Simulation summary

Compound, Space group, Case, Method, Remark, Result
MgZnTe2, P-4m2, Te on Zn's site, r2SCAN+rVV10 with HSE06 band edges, further charges may be stable, "E_ZPL (hole capture, initial charge -2) 1.55 eV; relaxation energy E_rel (hole capture, initial charge -2) 0.31 eV; average vibrational quantum for hole capture by a center of charge -2 19 meV; S (Huang–Rhys, lower bound) for h⁺ capture at q = -2 16.8; ΔEb (classical, nonradiative hole capture, q = -2) 1.22 eV; Eem (radiative h⁺ capture, initial charge -2) 1.24 eV"
Bi1 Cu1 O2, #11, H_i center, r2SCAN+rVV10 with HSE06 band edges, -, "E_ZPL (hole capture, initial charge -1) 1.34 eV; relaxation energy E_rel (hole capture, initial charge -1) 0.48 eV; average vibrational quantum for hole capture by a center of charge -1 65 meV; S (Huang–Rhys, lower bound) for h⁺ capture at q = -1 7.3; ΔEb (classical, nonradiative hole capture, q = -1) 0.39 eV; Eem (radiative h⁺ capture, initial charge -1) 0.87 eV"
HfV2O7, Pa-3, "N on O's site, site 4b at 0.5 0.5 0.5", r2SCAN with HSE06 band edges, -, "zero-phonon line for electron capture in charge state 0 2.28 eV; dFC (electron capture, initial charge state 0) 0.99 eV; average phonon energy for electron capture in charge state 0 85 meV; lower-bound Huang-Rhys factor for capture of an electron by the defect with charge 0 11.7; classical barrier height Eb for radiationless electron capture at defect charge 0 0.42 eV; vertical emission energy for radiative electron capture by the 0 state 1.29 eV"
zinc-blende ZnSe, F-43m, Ta on Zn's site, r2SCAN with HSE06 band edges, further charges may be stable, "zero-phonon line for electron capture in charge state +2 1.56 eV; dFC (electron capture, initial charge state +2) 0.28 eV; average phonon energy for electron capture in charge state +2 24 meV; lower-bound Huang-Rhys factor for capture of an electron by the defect with charge +2 11.7; classical barrier height Eb for radiationless electron capture at defect charge +2 1.42 eV; vertical emission energy for radiative electron capture by the +2 state 1.27 eV"